Task: estimate the optB88-vdW result for tetragonal CoPtNi$_{2}$(100) (I4/mmm) (d$_{slab}$ = 5.4 Å) (remark: doubtful: it includes the strain energy of another functional's geometry).
Answer: surface energy 2.51 J/m2